Within vdW-DF2, CF2 adsorbed on Ru(0001) bearing a monolayer H overlayer in fcc hollows (coverage 0.99 per nm², intact) (remark: not checked against measurements; at best metastable, as a reacted form is lower in r2SCAN+rVV10; a bond of the surface opens) is found to have a ΔE_ads (negative means binding) of -1.03 eV.

N2H4 adsorbed on Rh(111) with a precoverage of 7.9 NH nm⁻² (1.01 nm² cell) was studied in optB88-vdW//rev-vdW-DF2 (remark: the same calculation in rev-vdW-DF2 missed its lab check on clean surfaces; the layer rearranges into a higher form than its reference, and a lower one may exist), where its binding energy to the surface (negative if bound) equals -0.54 eV and its shift in adsorption energy vs. the clean surface (positive if weaker) equals 0.98 eV.

Within rev-vdW-DF2, HN(CH3)2(ads) on Ir(111) (remark: this method missed its lab check) is found to have a binding energy to the surface (negative if bound) of -1.56 eV and an E_form (ref. CH4(g), NH3(g), H2(g)) of 0.33 eV.

CH4/hydroxylated anatase TiO2(001), terminal OH density 4.7 nm⁻² (coverage 0.78 per nm², intact) was studied in RPA+rSE@PBEsol//r2SCAN+rVV10 (remark: not checked against measurements; the real surface's reconstruction is left out), where its ΔE_ads (negative means binding) equals -0.19 eV.

Within rev-vdW-DF2//r2SCAN+rVV10, N2O adsorbed on amorphous SiO2 with 4.1 OH per nm² (coverage 0.69 per nm², intact) (remark: the same calculation in r2SCAN+rVV10 missed its lab check; one small patch, and a learned potential made the glass; the surface is metastable, as it has a lower form) is found to have a ΔE_ads (negative means binding) of -0.35 eV.

atomic Br adsorbed on Si/Ti-terminated C54-TiSi2(131) (axes a < b < c) was studied in rev-vdW-DF2 (remark: this method missed its lab check), where its binding energy to the surface (negative if bound) equals -3.78 eV and its formation energy ΔE_f with respect to gaseous HBr and H2 equals -2.09 eV.

Within rev-vdW-DF2, Sn(NMe2)4 adsorbed on TiN(111), with a full layer of NH in the places of the next N (coverage 1.08 per nm², intact) (remark: not checked against measurements; an idealized termination) is found to have a ΔE_ads (negative means binding) of -0.76 eV.

Within r2SCAN+rVV10, MgCp2 adsorbed on bare Mo(110) (coverage 0.89 per nm², intact) (remark: this method missed its lab check; partly dissociated, with a bond stretched by over 18%) is found to have a ΔE_ads (negative means binding) of -2.78 eV.